Crystal	Symmetry	Case	Theory	Electron affinity [eV]
calcium zinc phosphide (CaZnP)	C2/m	(1 1 0) surface, slab thickness = 7.4 Å	DFT-r2SCAN	3.79